Computed values

the decomposition of surface-bound SiHF2 to surface-bound SiHF and fluorine adatom on Ru(0001) was studied in r2SCAN+rVV10//rev-vdW-DF2 (remark: not checked against measurements; a bond is so stretched that an adsorbate may be little more than its pieces), where its ΔE of reaction with adsorbates at infinite separation equals 0.83 eV.